| Crystal | Space group | Case | Theory | IP [eV] | measured |
|---|---|---|---|---|---|
| anatase-type O₂Sn | - | (100) surface, 8.0 Å film | HSE06@PBE | 8.25 | O2Sn (P42/mnm): ionisation energy = 8.6 eV |
| zincblende InSb | - | (110) surface, 7.0 Å film | PBE | 4.59 | ionisation energy = 4.84 eV (single crystal, (110) face, 1x1 surface) |
| orthorhombic N₃NaSi₂ | Cmc2₁, no. 36 | (110) surface, 9.5 Å film | revTPSS | 4.44 | - |
| rhombohedral Pb₂SeTe | R3̄m, no. 166 | (112̄0) surface, 9.0 Å film | LDA | 5.07 | - |